bare Cu(111), surface Cu atom (bonded to 9 Cu, and to Cl and W of the adsorbate; 0.1 Å above the adsorbate-free surface's top heavy atom; one of 2 alike) beside intact adsorbed WCl5, coverage 1.14 per nm²; r²SCAN+rVV10 (remark: may be in another magnetic state); min. Cu-Cu bond distance 2.51 Å; maximum Cu–Cu bond length 2.56 Å; Cu–Cl(ads) bond length 2.35 Å; Cu–W(ads) bond length 2.91 Å